First-principles data

compound & case & functional & remark & result \\
\hline
rearranged form of amorphous HfO2 with F, then modified (added HF: 6.7 per nm²) & recoil ejection of HfF5 from the surface, outward normal recoil on the HfF$_5$ moiety as a whole, bridging ligands shared with neighbours included, surface coordination 2 Hf-F/3 F-Hf, Hf 1.62 Å down from the highest atom, 1.19 nm² surface cell, 0 K & PBEsol on r2SCAN geometries & not checked against measurements; a learned potential made the glass & frozen-atom removal energy (to take neutral HfF5 far away with every atom frozen) 11.95 eV \\
H-capped Si(111) (one H per top Si) after extra H uptake of 6.9 per nm² & recoil ejection of H from the surface, T = 0 K, cell area A = 1.15 nm², outward recoil ⊥ surface, outermost H bound to 1 surface Si & PBEsol on r2SCAN geometries & the same calculation in r2SCAN missed its lab check on differences between elements' cohesive energies & frozen-atom removal energy (to take neutral H far away with every atom frozen) 3.85 eV \\
GaN(0001) with three Cl for every four top Ga atoms & recoil ejection of Ga from the surface, Ga pushed directly away from the surface along its normal, 3 Ga-N and 2 Ga-Cl bonds holding it, 2.12 Å beneath the uppermost atom, 1.05 nm² cell at 0 K & RPBE on r2SCAN geometries & not checked against measurements & frozen-atom removal energy (to take neutral Ga far away with every atom frozen) 8.75 eV \\
initially clean α-Al$_2$O$_3$(0001) after substitution of O by 2 F (10.2 nm⁻²) & recoil ejection of AlF from the surface, kick along the outward surface normal applied to AlF as a unit, bridging ligands included, 1 Al-O, 3 Al-F and 1 F-Al surface bonds, Al 2.74 Å beneath the topmost atom, 1.37 nm² supercell, T = 0 K & HSE06 on r2SCAN geometries & not checked against measurements & frozen-atom removal energy (to take neutral AlF far away with every atom frozen) 14.28 eV \\
initially adsorbate-free TiN(100) slab with O added at an areal density of 8.4 nm⁻² & recoil ejection of N from the surface, N bonded to 3 Ti atoms of the slab and 2.26 Å lower than the highest atom, initial velocity along the outward normal, 0.71 nm² supercell, T = 0 K & RPBE on r2SCAN geometries & not checked against measurements & frozen-atom removal energy (to take neutral N far away with every atom frozen) 6.97 eV \\
initially bare amorphous InGaZnO4, then modified (added HCl: 12.0 per nm²) & recoil ejection of Ga(OH2) from the surface, kick along the outward normal to the group Ga(OH2) as a whole, which has 4 Ga-O bonds to the surface and whose Ga lies 6.90 Å below the highest atom, 1.16 nm² cell at 0 K & PBEsol on r2SCAN geometries & not checked against measurements; a learned potential made the glass & frozen-atom removal energy (to take neutral Ga(OH2) far away with every atom frozen) 14.04 eV \\
initially clean Al(110) surface with F at a coverage of 6.7 × 10¹⁴ cm⁻² & recoil ejection of AlF from the surface, AlF launched as a whole along the outward normal, its Al having 4 bonds to surface F and lying 1.64 Å below the outermost atom, 0.90 nm² surface cell, T = 0 K & RPBE on r2SCAN geometries & the same calculation in r2SCAN missed its lab check on differences between elements' cohesive energies & frozen-atom removal energy (to take neutral AlF far away with every atom frozen) 5.17 eV \\
Si$_{0.5}$Ge$_{0.5}$(100) with OH on each dimer's Si and H on its Ge, alternating sides along the row & recoil ejection of Si(OH) from the surface, Si(OH) launched as a whole along the outward normal, its Si having 3 bonds to surface Ge and lying 2.10 Å below the outermost atom, 1.22 nm² surface cell, T = 0 K & HSE06 on r2SCAN geometries & not checked against measurements & frozen-atom removal energy (to take neutral Si(OH) far away with every atom frozen) 5.78 eV \\